Compound  Symmetry  Method  Result
orthorhombic terbium tin sulfide (Tb2SnS5)  Pbam  DFT-r2SCAN  electron density-of-states effective mass 0.26 m0; effective conduction band density of states (300 K) 3.3e+18 cm⁻³; energy difference between the first and second conduction bands 1.09 eV; effective hole mass 1.0 m0; density-of-states mass md* for holes 1.7 m0; valence-band effective DOS at 300 K 5.5e+19 cm⁻³
monoclinic intermetallic Ba3Zn2Al4  C2/m  DFT-r2SCAN  Im ε_inter at ħω = 0.5 eV 44; Im ε_inter at ħω = 0.75 eV 39; Im ε_inter at ħω = 1 eV 28; Im ε_inter at ħω = 1.25 eV 19; Im ε_inter at ħω = 1.5 eV 17; Im ε_inter at ħω = 2 eV 16